Crystal; Space group; System; Theory; Energy of hydrogen adsorption with the revised Perdew–Burke–Ernzerhof (RPBE) functional [eV]
Ba6Mg23; Fm-3m; (100) facet; RPBE; -0.35